HSE06 hybrid DFT run on tetragonal MoW2Ge2Si4 [I4mm, #107], W_Ge^× (next to 4 Mo, 5 Si and 1 W), 36 atoms per supercell finished: density of states within about 0.4 eV of the Fermi energy = 0.196 states/eV per atom
HSE06 hybrid DFT run on orthorhombic ScLaC [Pmmn, #59], N_i^×, 36 atoms per supercell finished: density of states within about 0.4 eV of the Fermi energy = 0.503 states/eV per atom
DFT (PBEsol) run on D022 Al3Nb [I4/mmm, #139], Be_Al (site 1 of 2), Be doping level: 16.7% finished: density of states within about 0.4 eV of the Fermi energy = 0.321 states/eV per atom
r2SCAN meta-GGA run on Ca2Pd [P31m], Zn substituting for Pd (site 2 of 2), 1 in 9 finished: density of states within about 0.4 eV of the Fermi energy = 0.505 states/eV per atom